Calculated properties

Measurements on Cu2SiS3 (Cmc21) find a density of 3.81 g/cm³ (high-temperature form). At the r2SCAN+rVV10 level, Cu2SiS3 [Cmc21] shows a density of 4.04 g cm⁻³ and a cohesive energy (E_coh) of 4.26 eV/atom.
According to r2SCAN+rVV10, tetragonal Al₄BiSb₃ [I4̄2m] has a density of 4.75 g cm⁻³, an energy relative to competing phases of 9 meV/atom and a cohesive energy (E_coh) of 3.40 eV/atom.
At the r2SCAN+U level, orthorhombic Ga₃CrO₆ [Amm2] shows a density of 5.65 g cm⁻³ and an energy relative to competing phases of 13 meV/atom.
At the DFT-r2SCAN level, tetragonal lanthanum oxytelluride (La₂O₂Te) [I4/mmm] shows a density of 6.47 g cm⁻³ and a cohesive energy (E_coh) of 6.47 eV/atom.
According to DFT-r2SCAN, trigonal BaSrZrNbO₆ [P3] has a density of 6.03 g cm⁻³, an energy relative to competing phases of 17 meV/atom, a cohesive energy (E_coh) of 6.64 eV/atom and a N(EF) of 0.10 per eV per atom.
According to DFT-r2SCAN, tetragonal EuOs₂P₂ [I4/mmm] has a density of 11.24 g cm⁻³, an energy relative to competing phases of 7 meV/atom, a cohesive energy (E_coh) of 5.81 eV/atom and a N(EF) of 0.50 per eV per atom.
Measurements on KAgSe (PbFCl type, P4/nmm) find a density of 4.84 g/cm³ (X-ray density, X-ray diffraction). At the DFT-r2SCAN level, hexagonal KAgSe [P6₃/mmc] shows a density of 4.59 g cm⁻³, an energy relative to competing phases of -18 meV/atom and a cohesive energy (E_coh) of 2.90 eV/atom.
According to r2SCAN+rVV10, rhombohedral TlCO₃ [R3̄] has a density of 6.11 g cm⁻³, an energy relative to competing phases of -38 meV/atom and a cohesive energy (E_coh) of 4.97 eV/atom.
According to r2SCAN+U, MoTeO6 [P21] has a density of 5.49 g cm⁻³ and an energy relative to competing phases of 15 meV/atom.
At the DFT-r2SCAN level, triclinic Ga₄Sn₃Ta₃S₂₀ [P1] shows a density of 4.20 g cm⁻³, an energy relative to competing phases of 108 meV/atom and a cohesive energy (E_coh) of 4.15 eV/atom.
In the lab, IrAs2 (P21/c) shows a density of 10.92 g/cm³ (arsenopyrite, 298 K). According to DFT-r2SCAN, iridarsenite (iridium diarsenide) has a density of 10.73 g cm⁻³, an energy relative to competing phases of -116 meV/atom and a cohesive energy (E_coh) of 4.83 eV/atom.
According to DFT-r2SCAN, trigonal ScZrHg₂B₃ [P3̄m1] has a density of 9.30 g cm⁻³, a cohesive energy (E_coh) of 4.87 eV/atom and a N(EF) of 0.276 per eV per atom.
At the DFT-r2SCAN level, RhCu12Ga3 [P4/mmm] shows a density of 9.22 g cm⁻³, an energy relative to competing phases of 23 meV/atom, a cohesive energy (E_coh) of 3.92 eV/atom and a N(EF) of 0.30 per eV per atom.
At the DFT-r2SCAN level, In3TaO7 [P-1] shows a density of 7.80 g cm⁻³, an energy relative to competing phases of 99 meV/atom and a cohesive energy (E_coh) of 5.36 eV/atom.
When WO2 (MoO2 type, monoclinic, P21/c) is measured, the density is 10.82 g/cm³ (X-ray). When WO2 (P21/c) is measured, the cohesive energy is 6.71 eV per atom (heats of formation). At the DFT-r2SCAN level, orthorhombic tungsten(IV) oxide [Pnma] shows a density of 11.00 g cm⁻³, an energy relative to competing phases of -5 meV/atom and a cohesive energy (E_coh) of 6.65 eV/atom.
Measurements on VO2 (monoclinic, P21/c) find a cohesive energy of 5.9241 eV per atom (0 K). Measurements on VO2 (P21/c) find a density of 4.68 g/cm³. At the DFT-r2SCAN level, orthorhombic vanadium(IV) oxide (VO₂) [Pbca] shows a density of 4.46 g cm⁻³ and a cohesive energy (E_coh) of 6.06 eV/atom.
At the DFT-r2SCAN level, monoclinic Ir₈Ge₇B [Pm] shows a density of 14.34 g cm⁻³, an energy relative to competing phases of 97 meV/atom, a cohesive energy (E_coh) of 5.88 eV/atom and a N(EF) of 0.28 per eV per atom.
When Pt3Al (phase not stated) is measured, the density is 17.453 g/cm³ (X-ray). At the DFT-r2SCAN level, Pt3Al [I4/mmm] shows a density of 17.06 g cm⁻³, an energy relative to competing phases of 141 meV/atom, a cohesive energy (E_coh) of 5.74 eV/atom and a N(EF) of 0.95 per eV per atom.
According to DFT-r2SCAN, orthorhombic Li₂MgO₂ [Ibca] has a density of 2.34 g cm⁻³, an energy relative to competing phases of 81 meV/atom and a cohesive energy (E_coh) of 4.41 eV/atom.
At the DFT-r2SCAN level, tetragonal Y₃MgN₃ [P4/mmm] shows a density of 5.01 g cm⁻³, a cohesive energy (E_coh) of 5.66 eV/atom and a N(EF) of 0.115 per eV per atom.
According to r2SCAN+rVV10, Al8Sb3As5 [P-42m] has a density of 3.96 g cm⁻³, an energy relative to competing phases of 33 meV/atom and a cohesive energy (E_coh) of 3.79 eV/atom.
At the DFT (LDA) level, cubic YScPd₂ [Fm3̄m] shows a density of 7.77 g cm⁻³, an energy relative to competing phases of 50 meV/atom and a N(EF) of 0.66 per eV per atom.
At the r2SCAN+rVV10 level, rhombohedral Mg₃In₄ [R3̄] shows a density of 5.45 g cm⁻³, an energy relative to competing phases of 55 meV/atom, a cohesive energy (E_coh) of 2.36 eV/atom and a N(EF) of 0.39 per eV per atom.
According to r2SCAN+rVV10, Cs4Nb20S41 [P3m1] has a density of 4.08 g cm⁻³, an energy relative to competing phases of 5 meV/atom, a cohesive energy (E_coh) of 5.39 eV/atom and a N(EF) of 0.25 per eV per atom.
According to DFT-PBEsol, tetragonal CaCuSb [P4/nmm] has a density of 5.64 g cm⁻³ and a N(EF) of 0.16 per eV per atom.
At the DFT-r2SCAN level, Tl2PuO4 [Pbam] shows a density of 9.32 g cm⁻³, an energy relative to competing phases of 70 meV/atom and a cohesive energy (E_coh) of 4.57 eV/atom.
According to DFT-r2SCAN, Ba7GdAlZrTi6O24 [R3m] has a density of 6.13 g cm⁻³, an energy relative to competing phases of 37 meV/atom and a cohesive energy (E_coh) of 6.51 eV/atom.
At the DFT-r2SCAN level, orthorhombic LiTi₂N₃ [Fddd] shows a density of 4.30 g cm⁻³, an energy relative to competing phases of 14 meV/atom and a cohesive energy (E_coh) of 5.82 eV/atom.
At the DFT-r2SCAN level, monoclinic Ca₆Sc₁₅Th₂HfO₃₂ [Pm] shows a density of 5.12 g cm⁻³, an energy relative to competing phases of 90 meV/atom, a cohesive energy (E_coh) of 6.83 eV/atom and a N(EF) of 0.22 per eV per atom.
At the DFT-r2SCAN level, tetragonal NbSiP [P4/nmm] shows a density of 5.54 g cm⁻³, an energy relative to competing phases of 16 meV/atom, a cohesive energy (E_coh) of 5.55 eV/atom and a N(EF) of 0.23 per eV per atom.
According to DFT-r2SCAN, orthorhombic MgSe₂ [Pnnm] has a density of 4.36 g cm⁻³, an energy relative to competing phases of 40 meV/atom and a cohesive energy (E_coh) of 3.21 eV/atom.
At the DFT-r2SCAN level, Ba8Sr7Ca8EuMo8O48 [P1] shows a density of 5.41 g cm⁻³, an energy relative to competing phases of 10 meV/atom and a cohesive energy (E_coh) of 5.79 eV/atom.